First-principles data

Task: estimate the DFT-r2SCAN result for Ca2MgTeO6 (P-1).
Answer: density 4.19 g/cm³, energy above competing phases 65 meV/atom and cohesive energy 5.00 eV/atom

Q: What does r2SCAN+rVV10 give for PbHfO4 (P2/c)?
A: The density is 9.67 g/cm³ and the cohesive energy is 5.95 eV/atom.

Task: estimate the DFT-r2SCAN result for Li9Rh11Ga24 (C2/m).
Answer: density 7.91 g/cm³, energy above competing phases 39 meV/atom, cohesive energy 3.75 eV/atom and states at Fermi level 0.25 per eV per atom

Task: estimate the DFT-r2SCAN result for AlAcGe (I4₁md).
Answer: density 7.01 g/cm³, energy above competing phases -61 meV/atom, cohesive energy 4.39 eV/atom and states at Fermi level 0.20 per eV per atom

Q: What does r2SCAN+rVV10 give for BeCu₂SiS₄ (Pnma)?
A: The density is 3.60 g/cm³, the energy above competing phases is 46 meV/atom and the cohesive energy is 4.36 eV/atom.

As measured, LaB6 (Pm-3m) has a density of 4.72 g/cm³ (cubic, CsCl type).
Task: estimate the DFT-PBEsol result for LaB6 (Pm-3m).
Answer: density 4.80 g/cm³ and states at Fermi level 0.12 per eV per atom

Task: estimate the DFT-r2SCAN result for In₄Ir₄Sc (R-3m).
Answer: density 12.90 g/cm³, cohesive energy 5.12 eV/atom and states at Fermi level 0.343 per eV per atom

Task: estimate the DFT-PBE result for PtLu (Pm-3m).
Answer: density 15.20 g/cm³, energy above competing phases 40 meV/atom, cohesive energy 6.08 eV/atom and states at Fermi level 0.51 per eV per atom

Task: estimate the r2SCAN+rVV10 result for Ru₂NaKAs₂ (P4mm).
Answer: density 5.39 g/cm³, energy above competing phases 12 meV/atom, cohesive energy 4.04 eV/atom and states at Fermi level 0.24 per eV per atom

Q: What does DFT-r2SCAN give for AgTmS₂ (I4₁md)?
A: The density is 6.65 g/cm³ and the energy above competing phases is 19 meV/atom.

Task: estimate the DFT-r2SCAN result for PdHfMgLi (P4/nmm).
Answer: density 6.95 g/cm³, energy above competing phases 12 meV/atom, cohesive energy 3.87 eV/atom and states at Fermi level 0.57 per eV per atom

Task: estimate the DFT-r2SCAN result for Zr2Tl2C (P-3m1).
Answer: density 10.04 g/cm³, cohesive energy 5.14 eV/atom and states at Fermi level 0.345 per eV per atom